DFT results

formula; space group; functional; mean atomic volume [A^3/atom]
Fe5Ni; #65; r²SCAN+rVV10; 11.5